First-principles data

With AM05, we obtain for MgCdTe2 (P-4m2) (remark: doubtful: it includes the strain energy of another functional's geometry) an energy of mixing ΔE_mix (reference states: CdTe and MgTe, both in space group F-43m) of 1.846 meV atom⁻¹.